V3CN2 [Amm2] | LAK | density of states N(E) averaged over approximately EF ± 0.2 eV: 0.251 states/eV per atom
TaNb₂S₂Se₄ [P3m1] | mTASK | density of states N(E) averaged over approximately EF ± 0.2 eV: 0.566 states/eV per atom
Ba₂AgGa [R3m] | r2SCAN+rVV10 | density of states N(E) averaged over approximately EF ± 0.2 eV: 0.716 states/eV per atom
HfTaZn [Ima2] | DFT-HSE06 | density of states N(E) averaged over approximately EF ± 0.2 eV: 0.616 states/eV per atom
MgPd5Al4 [P4/mmm] | vdW-DF3-opt1 | density of states N(E) averaged over approximately EF ± 0.2 eV: 0.338 states/eV per atom
BaNiSn₃ [I4mm], fixed SrNiSn₃ cell | HISS+SOC | density of states N(E) averaged over approximately EF ± 0.2 eV: 0.280 states/eV per atom
NbW [Cmmm] | DFT-PBEsol | density of states N(E) averaged over approximately EF ± 0.2 eV: 0.626 states/eV per atom | average Fermi velocity: 7.570 10⁵ m/s | direction-averaged Drude plasma frequency: 8.178 eV | bulk resistivity × MFP, directional mean: 6.702 10⁻¹⁶ Ω m²
MgIr₂ [Fd3̄m] | r2SCAN+SOC | density of states N(E) averaged over approximately EF ± 0.2 eV: 0.901 states/eV per atom